* Ta2CuAl in Pmmm, No. 47: GGA-PBE density of states within about 0.2 eV of the Fermi level 0.526 states/eV per atom
* PdNi6In5 in Imm2, +1% biaxial strain in the (001) plane: GGA-PBEsol volume 16.5 Å³ per atom
* ordered Si1.5Ge0.5C in Cm, No. 8, (001)-plane biaxial strain: +1.5%, cell clamped out of plane: r2SCAN meta-GGA density of states within about 0.4 eV of the Fermi level 0.101 states/eV per atom, mean in-plane stress, positive in tension 4.377 GPa
* sudburyite (palladium antimonide), cell parameters taken from TiSb: GGA-PBEsol theoretical band gap 0.00 eV [lab value: unstrained PdSb (B8_1, P63/mmc): band gap 0 eV (a metal, no gap)]
* Ge3C in C2/m, No. 12: r2SCAN+rVV10 density of states within about 0.2 eV of the Fermi level 0.047 states/eV per atom
* MgCd2Se3 in P21, No. 4: r2SCAN meta-GGA hole mass (harmonic mean over directions) 0.418 m_e
* ordered Ta0.25Nb0.75C in C2/m, No. 12, at 4.5 GPa: PW91 theoretical band gap 0.00 eV
* GeCl2 in P-3m1: HSEsol theoretical smallest direct gap 3.445 eV
* Ag5CuSn2 in Pmm2, No. 25, -0.75% uniaxial deformation along [100]: GGA-PBE volume 18.8 Å³ per atom
* rock salt strontium selenide in Fm-3m, No. 225, -2.4% uniaxial deformation along [001]: revPBE hole mass (harmonic mean over directions) 0.446 m_e
* Cr2Ni3O8 in Cmce, No. 64: PBE+U largest spin moment on one atom 1.750 μB
* MnNiS2 in Imma: DFT-LDA theoretical band gap 0.00 eV